Simulation summary

With LDA, we obtain for Al$_{3}$P$_{2}$As (P3m1) a hole conductivity effective mass (directional harmonic mean) of 0.309 m0, a G$_{H}$ of 47.06 GPa, a Hill-averaged Young's modulus of 118.9 GPa, a stiffness matrix element C11 of 155.6 GPa and a stiffness matrix element C12 of 52.59 GPa.
With GGA-PBEsol, we obtain for ordered Ge$_{0.375}$Si$_{0.625}$ (Amm2) ((001)-plane biaxial strain: +4.5%, cell clamped out of plane) (remark: without LO-TO splitting) a top zone-centre optical mode of 429 cm^-1.
With TPSS, we obtain for MgMn$_{4}$S$_{6}$ (R$\bar{3}$) a near-Fermi-level density of states (DOS, window half-width ≈ 0.4 eV) of 0.515 states/eV per atom, a spin polarization around the Fermi energy of -35.25 % and a maximum spin magnetic moment on a single atom of 4.124 μB.
Calculations on Zr$_{2}$CN (P3m1) with GGA-PBEsol yield a theoretical density of 7.037 g/cm3, an average nearest-neighbor distance of 2.291 Å, a cell length a of 3.266 Å and a c-axis lattice parameter of 15.97 Å.
Calculations on La$_{2}$CrNiO$_{6}$ (Fm$\bar{3}$m) with MACE-MPA-0 (machine-learned potential) (remark: without LO-TO splitting) yield a top zone-centre optical mode of 593 cm^-1.
With r²SCAN, we obtain for L12 HfRh$_{3}$ a near-Fermi-level density of states (DOS, window half-width ≈ 0.2 eV) of 0.788 states/eV per atom and an average Fermi velocity of 4.714 10⁵ m/s.
With GGA-PBEsol, we obtain for CsAgO (I4/mmm) (input structure in space group I4/m) (remark: without LO-TO splitting) a top zone-centre optical mode of 503 cm^-1.
Calculations on TiSi (Cmmm) with PET-MAD-S 1.6 (machine-learned potential) (remark: without LO-TO splitting) yield a top zone-centre optical mode of 364 cm^-1.
With GGA-PBE, we obtain for 1T-GeSe2 (P-3m1) (on the lattice of SnSe2) a calculated energy gap of 0.00 eV. When unstrained GeSe2 (amorphous) is measured, the optical gap is 2.2 eV (optical absorption).
Calculations on MgZn4O5 (R3m) (-1.5% biaxial strain in the (0001) plane) with GGA-PBE yield a V/N of 12.1 Å^3/atom.
With GGA-PBEsol, we obtain for YLuSi$_{2}$O$_{7}$ (C2) a calculated lowest direct bandgap of 4.830 eV.
Calculations on NaNbO$_{3}$ (R3m) with rSCAN (remark: doubtful) yield a hole conductivity effective mass (directional harmonic mean) of 1.645 m0.